Calculated properties

r²SCAN gives the hafnium zinc nitride Hf2ZnN in Cmcm, orthorhombic a minimum optical phonon frequency ω_min at the Γ point (imaginary modes negative) of 79.13 cm^-1. GGA-PBEsol predicts that Ru2RhNi in P2/m has a Fermi-surface average of vF of 3.541 10⁵ m/s, an arithmetic mean of the Voigt and Reuss shear moduli of 167.5 GPa, a VRH-averaged elastic modulus E of 424.0 GPa, an intraband plasma frequency ωp (isotropic average) of 7.409 eV, a directionally averaged resistivity–mean free path product of 4.596 10⁻¹⁶ Ω m² and a polycrystalline Poisson's ratio ν (Hill average) of 0.266. LDA predicts that Zr3Ga intermetallic in Pm-3n, cubic has a formation energy from the elements of -0.36 eV atom⁻¹. HSE06 predicts that Ti2RuCu in P4/mmm has a calculated band gap of 0.00 eV. HSE06 predicts that scandium(III) sulfide (Sc2S3) in R-3c, rhombohedral has a calculated smallest direct gap of 2.801 eV. In experiments on Sc2S3 (Fddd), the band gap is 2.8 eV. HSE06 predicts that the lithium magnesium iodide Li2MgI4 in Cmmm, orthorhombic (constrained to the Li2CdI4 lattice) has a calculated smallest direct gap of 4.490 eV. AM05 gives Sn2Hg3Se2Te3 in R3m a calculated band gap of 0.00 eV. GGA-PBEsol predicts that InNiBi in F-43m has an elastic constant C44 of 22.00 GPa, a polycrystalline Poisson's ratio ν (Hill average) of 0.346, a longitudinal acoustic velocity (polycrystalline average) of 3.518 km s⁻¹, a transverse acoustic velocity vT in polycrystalline form of 1.706 km s⁻¹ and a Debye temperature ΘD from the average sound velocity of 206.0 K. optB86b-vdW predicts that MgLuCu3Ag in R3m has a DOS near EF (about ±0.2 eV) of 0.494 states/eV per atom. r²SCAN predicts that Cr8Al3B in P422 has a mean atomic volume of 11.9 Å³/atom. SevenNet-l3i5 (machine-learned potential) gives InGa2Zn intermetallic in Pmmm, orthorhombic (remark: doubtful: it relaxed to a cell whose proportions differ from the given one's by over 8%; without LO-TO splitting) a highest-frequency Γ mode without LO–TO splitting of 116 cm^-1. r²SCAN predicts that the lutetium tantalum arsenide LuTaAs2 in P63/mmc, hexagonal has a DOS near EF (about ±0.2 eV) of 0.052 states/eV per atom. HISS gives Ca6ZrSe8 in Fm-3m (+1.2% biaxial strain in the (111) plane) a calculated band gap of 2.91 eV. RS-DDH gives CsLi2SeCl in I4mm, tetragonal a calculated smallest direct gap of 5.175 eV. r²SCAN gives Nb2RuAl3 intermetallic in R-3m, rhombohedral a ρph(300 K) in the ab plane of 47.85 uOhm cm, a 300 K lattice-scattering resistivity along c of 49.05 uOhm cm, a total EPC strength λ of 0.747 and an electron mean free path at room temperature of 2.919 nm. GGA-PBEsol predicts that CdGaAsS in R3m, rhombohedral has an elastic constant C13 of 38.89 GPa, an elastic constant C33 of 126.7 GPa, an elastic constant C44 of 24.79 GPa, a polycrystalline Poisson's ratio ν (Hill average) of 0.302, a longitudinal acoustic velocity (polycrystalline average) of 4.522 km s⁻¹ and a transverse acoustic velocity vT in polycrystalline form of 2.406 km s⁻¹. r²SCAN gives 10H-zinc sulfide ((11-20) biaxial strain, ε = -1.5%) a strain energy of 3.852 meV atom⁻¹ and a half-trace of the in-plane stress tensor (compression negative) of -2.104 GPa. HSE06 gives Cu3Au-type ZnPt3 (constrained to the CoPt3 lattice) a minimum optical phonon frequency ω_min at the Γ point (imaginary modes negative) of 113.8 cm^-1. DSH gives SiGeS3Se in P1, triclinic a calculated band gap of 3.91 eV. r²SCAN predicts that the cesium silver gallium chloride Cs2AgGaCl6 in Fm-3m, cubic has a formation energy from the elements of -1.61 eV atom⁻¹. HSE06 predicts that Sr2RuGa intermetallic in R3m, rhombohedral has a minimum optical phonon frequency ω_min at the Γ point (imaginary modes negative) of 70.92 cm^-1. HSE06 predicts that BaSrGa2Sn2 intermetallic in P4mm, tetragonal has a mean atomic volume of 31.3 Å³/atom. HSE06 gives In5P2Bi3 in I-4m2, tetragonal a formation energy from the elements of -0.10 eV atom⁻¹. PET-OMat-S (machine-learned potential) gives Ti3PtZn2 intermetallic in P-3m1, trigonal (remark: without LO-TO splitting) a highest-frequency Γ mode without LO–TO splitting of 262 cm^-1.